## gas-phase ion-pair formation e⁻ + MoO(NMe2)2 → Mo(NMe2)2⁺ + O⁻ + e⁻
ωB97M-V//ωB97X-D3(BJ) results
remark: not checked against measurements
reaction threshold energy from thermochemistry at 0 K: 11.10 eV

## amorphous SiO2 with 4.1 Si-CH3 groups/nm², C atom (in C2H4O2; bonded to 3 H and C) of reacted acetic acid (turned into C3H7O2 (with CH3 from the slab, on Si)), coverage = 0.69/nm2
r²SCAN ΔSCF on r²SCAN+rVV10 geometries results
remark: its lab check passed, but had no case like this; one small patch, and a learned potential made the glass; other products may be lower
BE(C 1s) relative to E_vac of the surface prior to adsorption (single-line experimental calibration): 289.59 eV

## In-Ga-Zn oxide (amorphous, 1:3:2 metal atomic ratio), O atom (bonded to 2 Ga and 1 Zn; 3.53 Å from the defect) at interstitial H (charge +1; as a hydroxyl; nearest metals Ga at 2.5 Å, Zn at 2.6 Å, Zn at 2.6 Å, Zn at 2.7 Å and Zn at 2.7 Å)
LAK on r²SCAN geometries results
remark: such values missed their lab check; a learned potential made the glass
nuclear quadrupole coupling constant C_Q of ¹⁷O: 4.52 MHz

## Sn-substituted perovskite CaTiO3 (1 Sn on Ti sites per 8 formula units), stress-free, space group P1, pseudocubic axes a ≤ b ≤ c, single domain at 0 K and fixed strain
LDA results
remark: the same calculation in r2SCAN+rVV10 missed its lab check; functionals disagree on how polar it is; r2SCAN+rVV10 overestimates undoped CaTiO3's permittivity
smallest principal static dielectric constant εs,min: 196
intermediate principal static relative permittivity: 328
largest principal static dielectric constant: 1580

## short-circuited WN/wz-AlN/WN heterostructure (W-terminated electrodes, all layers (0001)-oriented), single-domain film of 8 cation layers, abrupt interfaces, NiAs-type WN coherently strained to the film
PBEsol on r²SCAN+rVV10 geometries results
remark: not checked against measurements
through-thickness electric field in the film (positive along P, negative against it): 4.1 MV/cm

## single gas-phase pair of neutral Ca and Ta atoms, state: lowest found, energy reference: free atoms
scalar-relativistic PBE0 results
remark: not checked against measurements
interaction energy at a separation of 0.3 Å: 8330.7 eV
interaction energy at a separation of 0.35 Å: 5555.7 eV
interaction energy at a separation of 0.4 Å: 3812.9 eV
interaction energy at a separation of 0.45 Å: 2663.5 eV
interaction energy at a separation of 0.5 Å: 1904.8 eV
interaction energy at a separation of 0.6 Å: 1046.5 eV

## CH3C on Ru(0001), simulation cell of 1.02 nm² in the surface plane
optB88-vdW//rev-vdW-DF2 results
E_f per adsorbate at 9.8 nm⁻² (average, referenced to CH4(g) and H2(g)): 1.25 eV
E_f per adsorbate at 10.8 nm⁻² (average, referenced to CH4(g) and H2(g)): 1.48 eV
E_f per adsorbate at 11.8 nm⁻² (average, referenced to CH4(g) and H2(g)): 1.71 eV

## bare Cu(111), surface Cu atom (bonded to 9 Cu, and to C of the adsorbate; 0.1 Å above the adsorbate-free surface's top heavy atom; one of 2 alike) beside the adsorbed product of the step RuCp2 → Ru(C5H5)* + C5H5*, coverage 1.14 per nm²
r²SCAN ΔSCF on r²SCAN+rVV10 geometries results
remark: its lab check passed, but had no case like this; the product may have lower forms
copper 2p3/2 electron binding energy below the Fermi level after calibration against a single experimental peak: 932.77 eV
Cu 2p3/2 core-level shift with respect to the substrate line: -0.03 eV
Cu 2p3/2 initial-state shift vs. the substrate line: -0.10 eV
final-state component of the Cu 2p3/2 CLS (referenced to the substrate line): 0.07 eV